{"formula": "Al-substituted 4H-SiC (P63mc, dopant concentration 3.8×10²⁰ cm⁻³, 0.781% of Si positions)", "case": "periodic array of neutral dopants, site beside 4 C (hexagonal), at the undoped r2SCAN lattice, site symmetry 3m", "xc": "DFT-r2SCAN", "remark": "not checked against measurements; another form is close in energy, and other methods may prefer it", "avg. NN bond length at the Al atom [angstrom]": 1.975, "length of the shortest bond to aluminum [angstrom]": 1.972, "longest bond length around Al [angstrom]": 1.976, "off-site displacement of the aluminum atom [angstrom]": 0.01, "average first-nearest-neighbor (1NN) distance at the host site prior to substitution [angstrom]": 1.888, "mean lattice strain Δa/a on cell relaxation [%]": 0.044}
{"formula": "SiGe (F-43m) with Al on 3.7% of the Ge sites (8.7×10²⁰ cm⁻³)", "case": "ordered alloy, periodic array of neutral dopants, at the undoped r2SCAN lattice, site symmetry -43m", "xc": "DFT-r2SCAN", "remark": "not checked against measurements", "avg. NN bond length at the Al atom [angstrom]": 2.413, "off-site displacement of the aluminum atom [angstrom]": 0.00, "average first-nearest-neighbor (1NN) distance at the host site prior to substitution [angstrom]": 2.402}
{"formula": "InGaZnO4 (R3m) doped with aluminum to 4.9×10²⁰ atoms/cm³ (4% of the indium sites)", "case": "crystal with Ga and Zn in separate layers, periodic array of neutral dopants, at the undoped r2SCAN lattice, site symmetry 3m", "xc": "DFT-r2SCAN", "remark": "not checked against measurements", "avg. NN bond length at the Al atom [angstrom]": 1.984, "length of the shortest bond to aluminum [angstrom]": 1.974, "longest bond length around Al [angstrom]": 1.995, "off-site displacement of the aluminum atom [angstrom]": 0.01, "average first-nearest-neighbor (1NN) distance at the host site prior to substitution [angstrom]": 2.188}
{"formula": "bulk SiGe (F-43m) in which 0.926% of the silicon sites are occupied by aluminum (impurity density 2.2×10²⁰ cm⁻³)", "case": "ordered alloy, periodic neutral dopants on -43m-symmetry sites, pristine r2SCAN cell", "xc": "DFT-r2SCAN", "remark": "not checked against measurements", "avg. NN bond length at the Al atom [angstrom]": 2.439, "off-site displacement of the aluminum atom [angstrom]": 0.00, "average first-nearest-neighbor (1NN) distance at the host site prior to substitution [angstrom]": 2.402}
{"formula": "SiGe (F-43m) with Al on 6.25% of the Ge sites (1.5×10²¹ cm⁻³)", "case": "ordered alloy, periodic array of neutral dopants, at the undoped r2SCAN lattice, site symmetry -43m", "xc": "DFT-r2SCAN", "remark": "not checked against measurements", "avg. NN bond length at the Al atom [angstrom]": 2.422, "off-site displacement of the aluminum atom [angstrom]": 0.00, "average first-nearest-neighbor (1NN) distance at the host site prior to substitution [angstrom]": 2.402}
{"formula": "β-Ga2O3 (C2/m) containing Al_Ga defects at 6.3×10²⁰ cm⁻³ (1.67% of all Ga sites)", "case": "periodic array of neutral dopants, site beside 6 O, at the undoped r2SCAN lattice, site symmetry m", "xc": "DFT-r2SCAN", "remark": "not checked against measurements; another form is close in energy, and other methods may prefer it", "avg. NN bond length at the Al atom [angstrom]": 1.932, "length of the shortest bond to aluminum [angstrom]": 1.877, "longest bond length around Al [angstrom]": 2.000, "off-site displacement of the aluminum atom [angstrom]": 0.02, "average first-nearest-neighbor (1NN) distance at the host site prior to substitution [angstrom]": 1.998, "mean lattice strain Δa/a on cell relaxation [%]": -0.077}